First-principles data

DFT-r2SCAN gives HfMoN [P4/nmm] a bulk modulus B0 of 268 GPa.
DFT-r2SCAN gives FeHfSi [Pnma] a modulus of elasticity in shear of 104 GPa and a Young's modulus E of 258 GPa.
derived from AMSET without the carriers' screening of phonons (r2SCAN's bands fitted to HSE06's, with spin-orbit coupling), and from the phonons' Boltzmann equation (r2SCAN) predicts that Zn2HfO4 [C2/m] has a ZT_max (n-type, T = 900 K, κph scaled from 300 K) of 0.0481.
DFT-r2SCAN predicts that Ca2Ga2O5 [Pbca] has a mass per unit volume of 4.37 g/cm^3, an energy above the convex hull of competing phases of 5 meV per atom and an atomisation energy per atom of 5.31 eV atom⁻¹.
r2SCAN+rVV10 gives S4Se2Ta3 [C2/m] a volume per atom of 20.5 A^3/atom.
AMSET without the carriers' screening of phonons (r2SCAN's bands fitted to HSE06's, with spin-orbit coupling) gives Mg3S2Se [C2/c] (temperature: 900, bands: hse06, carriers: holes, doping: 19) a p-type carrier mobility at 900 K computed with AMSET of 2 cm² V⁻¹ s⁻¹, a hole mobility μh at 900 K along the second-highest-mobility axis (AMSET) of 2 cm² V⁻¹ s⁻¹, a relative contribution of polar optical phonons to hole scattering in the pure crystal at 900 K of 96 %, a 1/τ_POP (holes, pure crystal, 900 K) of 663.1 per ps, an AMSET carrier mobility at a p-type doping level of 10¹⁹ cm⁻³ and T = 900 K of 2 cm² V⁻¹ s⁻¹ and an AMSET-predicted p-type electrical conductivity at a carrier density of 10¹⁹ cm⁻³ and T = 900 K of 3 S/cm.
DFT-r2SCAN predicts that the (121) surface plane of Ca3O8Ta2 [I4_1/a] has an ionization potential of 5.88 eV.
r2SCAN+U with independent particles and r2SCAN+U's gap predicts that HfVO4 [P2/c] has an electronic contribution to the relative permittivity at the independent-particle level of 6.02, an α(589 nm) of 0.55 per μm and a maximum theoretical power conversion efficiency (PCE) of a solar absorber layer 30 nm thick of 1.78 %.
DFT-r2SCAN predicts that C6Te2F12 [P21/c] has a volume per atom of 15.0 A^3/atom.
PBE0 gives rock-salt CaTe [Fm-3m] an electronic contribution to the dielectric constant of 5.69, a frequency of the lowest Γ-point optical mode of 155 cm^-1 and a frequency of the highest optical mode at the Γ point (LO–TO splitting included) of 220 cm^-1.
HSE06, with r2SCAN's spin-orbit correction predicts that AsCuGa2S2 [I-4m2] has a calculated photodiode Eg of 1.20 eV.
anisotropic Eliashberg theory in r2SCAN gives In3Sr4 [R-3] an anisotropic Eliashberg Tc (r2SCAN, with any spin-orbit correction) of 0.9 K.